According to mBJ, rhombohedral Ag₂TeI₆ [R3̄] (remark: doubtful) has a hole mass (harmonic mean over directions) of 1.051 m_e.
According to r²SCAN, CsGeTaS5 [P-1] (+3.6% biaxial strain in the (001) plane, other dimensions held) (remark: doubtful) has a hole mass (harmonic mean over directions) of 2.738 m_e.
At the PBEsol level, Mg4MnSe4Te [I-4] shows a hole mass (harmonic mean over directions) of 0.488 m_e, a shear modulus (Hill average) of 13.63 GPa, a Young's modulus (Hill average) of 37.25 GPa, an elastic constant C11 of 61.71 GPa, an elastic constant C12 of 36.82 GPa and an elastic constant C13 of 41.18 GPa.
According to mBJ, monoclinic ordered CdSe₀.₇₅Te₀.₂₅ [Cm] (-1.2% (100) biaxial strain) has a hole mass (harmonic mean over directions) of 0.437 m_e.
According to optB88-vdW, tetragonal NaPbSeF [P4/nmm] has a hole mass (harmonic mean over directions) of 0.749 m_e.
According to r2SCAN+D3(BJ), monoclinic ordered Al₀.₂₅Ga₀.₇₅SBr [Cm] (keeping the AlGa₃S₄I₄ lattice) (remark: doubtful) has a hole mass (harmonic mean over directions) of 1.634 m_e.
At the MS0 level, monoclinic C₅H₁₂N₂S [P2₁/c] shows a hole mass (harmonic mean over directions) of 3.450 m_e.
According to r²SCAN, monoclinic Na₂ScAsSe₂S₂ [P2/m] (keeping the Na₂ScSbSe₂S₂ lattice) has a hole mass (harmonic mean over directions) of 0.409 m_e.
According to r²SCAN, orthorhombic K₂TlPO₄ [Imm2] (+0.75% (001) biaxial strain) (remark: doubtful) has a hole mass (harmonic mean over directions) of 1.400 m_e.
At the LDA level, trigonal Al₆Se₅S [P3m1] shows a hole mass (harmonic mean over directions) of 0.576 m_e.
At the PBEsol level, InGaO3 [P61] (-1% uniaxial strain along [0001]) (remark: doubtful) shows a hole mass (harmonic mean over directions) of 7.368 m_e.
According to EV93, triclinic Au₂HgSiSeTe₃ [P1] has a hole mass (harmonic mean over directions) of 0.476 m_e.
According to HSE06, wolframite-type magnesium wolframate [P2/c] (uniaxially strained by -0.5% along [010]) (remark: doubtful: two programs disagree under PBEsol) has a hole mass (harmonic mean over directions) of 2.316 m_e.
According to HSE06, NaFeO3 [R-3] (remark: doubtful) has a hole mass (harmonic mean over directions) of 1.824 m_e.
According to revTPSS, rhombohedral ordered Ga₀.₅Al₀.₅P [R3m] (keeping the GaAlAs₂ lattice) has a hole mass (harmonic mean over directions) of 0.241 m_e.
At the PBEsol level, monoclinic KCdFBrCl [Cm] (remark: doubtful) shows a hole mass (harmonic mean over directions) of 1.191 m_e.